| Compound | System | Functional | Remark | Energy barrier of the reverse surface reaction, from adsorbed products [eV] |
|---|---|---|---|---|
| OH-terminated β-Ga2O3(010) with 5.8 terminal OH/nm² plus 5.8 bridging OH/nm² | reaction O-InEt2* + H2O → O-InEt(OH)* + C2H6 (co-reactant's ligand exchange; following O-H* + InEt3 → O-InEt2* + C2H6; the grafted In is bonded to one O and two OH of the surface), 1.37 nm² slab cell | HSE06-D3(BJ)//r2SCAN+rVV10 | r2SCAN+rVV10 missed its lab check on barriers; a higher saddle may lie on the way; a lower path may exist; the saddle covers only a later part of the step; the saddle covers only part of the step | 1.53 |